LC-ωPBE-D3(BJ)/SMD//B3LYP-D4 run on scission of the Si-N bond of Si(OH)3-NH2 (a Si3N4 model cluster) by HF2⁻ in aqueous solution, +1 explicit H2O, [etchant] = 1 M, associative route (remark: this method missed its lab check; with so few waters the barrier may be far off; ωB97M-V's Si-N barriers are far below those from measured etch rates) finished: Gibbs free energy of activation ΔG‡ at 25 °C for the greatest climb from the reactants or any previously reached minimum = 56.6 kJ/mol, per-bond log10 TST rate (rate in s⁻¹) for 1 M etchant at T = 25 °C = 2.9
harmonic transition-state theory on RPBE//rev-vdW-DF2 run on surface reaction between Al(CH3)3* and RuF5* giving Al(CH3)3F* and RuF4* on ruthenium (0001) (remark: a lower path, on which other bonds change too, may exist; the barrier may be far too high, as the top wasn't joined to the reactant; no saddle, as the path falls straight to the products; further bonds break past the saddle) finished: base-10 logarithm of the per-site forward rate constant in s⁻¹ at 200 °C and unit coverages = 5.0, base-10 logarithm of the per-site forward rate constant in s⁻¹ at 300 °C and unit coverages = 6.3, base-10 logarithm of the per-site forward rate constant in s⁻¹ at 400 °C and unit coverages = 7.3